[PBEsol on r2SCAN+rVV10 geometries] perovskite cell of 8 CaTiO3 units with co-substitution of 6 Ca by Ba and 6 Ti by Zr, one special quasirandom structure, stress-free, space group P1, pseudo-cubic axes ordered a ≤ b ≤ c (remark: not checked against measurements): average Born effective charge of Ca along the a axis = 2.57 e, mean Born effective charge Z*_bb of Ca = 2.64 e, site-averaged BEC of Ca along c = 2.46 e, average Born effective charge of Ba along the a axis = 2.73 e, mean Born effective charge Z*_bb of Ba = 2.72 e, site-averaged BEC of Ba along c = 2.74 e
[PBEsol on r2SCAN+rVV10 geometries] periodic (110) heterostructure of alternating CaTiO3 and CaHfO3 perovskite layers, repeat unit of 1 then 1 cation planes, zero applied stress, space group P21/c, axes a ≤ b of the pseudocubic cell (remark: not checked against measurements): average Born effective charge of Ca along the a axis = 2.48 e, mean Born effective charge Z*_bb of Ca = 2.41 e, site-averaged BEC of Ca along c = 2.43 e, average Born effective charge of Hf along the a axis = 6.09 e, mean Born effective charge Z*_bb of Hf = 6.20 e, site-averaged BEC of Hf along c = 5.57 e